DFT results

Y3AlN4 (R-3m, No. 166), with the lattice vectors of Sc3AlN4 by PBEsol -> electronic DOS in a window of about ±0.2 eV centered on the Fermi energy 0.027 states/eV per atom
Cu2PtNiAl2 (P4mm, No. 99) by AM05 -> electronic DOS in a window of about ±0.2 eV centered on the Fermi energy 0.415 states/eV per atom
Rh2In3 (P-3m1), at 4 GPa by r²SCAN -> electronic DOS in a window of about ±0.2 eV centered on the Fermi energy 0.596 states/eV per atom
TaCoCu4 (F-43m, No. 216) by r²SCAN (remark: doubtful: a missing or small moment may come from starting with too little spin, or none) -> electronic DOS in a window of about ±0.2 eV centered on the Fermi energy 0.367 states/eV per atom
B3N2As (P3m1, No. 156), under 4 GPa pressure by HISS -> electronic DOS in a window of about ±0.2 eV centered on the Fermi energy 0.040 states/eV per atom
BaMgAlSn2 (I-4m2, No. 119), sheared by +2.25% between the [001] and [100] axes by LDA -> electronic DOS in a window of about ±0.2 eV centered on the Fermi energy 0.409 states/eV per atom, strain energy per atom 0.685 meV/atom, τ 0.350 GPa
ZrTaRu2 (Fm-3m, No. 225) by HSE06 -> electronic DOS in a window of about ±0.2 eV centered on the Fermi energy 0.527 states/eV per atom, mean Fermi velocity ⟨vF⟩ 4.882 10⁵ m/s, shear modulus (VRH average) 79.12 GPa, Young's modulus (Voigt–Reuss–Hill average) 213.6 GPa, elastic stiffness c11 333.3 GPa, elastic stiffness c12 189.0 GPa
α-Ta2C (P-3m1, No. 164) by WC -> electronic DOS in a window of about ±0.2 eV centered on the Fermi energy 0.246 states/eV per atom
Ta3CrMo2 (P4/mmm) by r²SCAN -> electronic DOS in a window of about ±0.2 eV centered on the Fermi energy 0.809 states/eV per atom
YInGa (P3m1, No. 156), with the lattice vectors of LaInGa by BEEF-vdW -> electronic DOS in a window of about ±0.2 eV centered on the Fermi energy 0.456 states/eV per atom, mean Fermi velocity ⟨vF⟩ 5.596 10⁵ m/s
Cu3PSe4 (P-43m), +0.5% biaxial strain in the (001) plane by r²SCAN -> electronic DOS in a window of about ±0.2 eV centered on the Fermi energy 0.327 states/eV per atom, strain energy per atom 0.251 meV/atom, mean in-plane normal stress in the tension-positive convention 0.367 GPa
TiW2C2 (Immm) by HSE06 -> electronic DOS in a window of about ±0.2 eV centered on the Fermi energy 0.315 states/eV per atom, shear modulus (VRH average) 161.1 GPa, Young's modulus (Voigt–Reuss–Hill average) 404.6 GPa, VRH Poisson's ratio 0.256, longitudinal acoustic velocity (polycrystalline average) 6.241 km s⁻¹, polycrystalline transverse sound velocity 3.575 km s⁻¹
NbRh5 (Cmmm, No. 65), -2.4% (001) biaxial strain by MS1 -> electronic DOS in a window of about ±0.2 eV centered on the Fermi energy 0.672 states/eV per atom
HgSbP (Cm, No. 8), +0.8% [010] uniaxial strain by r²SCAN-L -> electronic DOS in a window of about ±0.2 eV centered on the Fermi energy 0.089 states/eV per atom
YScCu2Ga2 (P-3m1, No. 164), under 9 GPa pressure by HSE06 -> electronic DOS in a window of about ±0.2 eV centered on the Fermi energy 0.313 states/eV per atom
SrZn2AgGa (I4mm, No. 107) by optB88-vdW -> electronic DOS in a window of about ±0.2 eV centered on the Fermi energy 0.493 states/eV per atom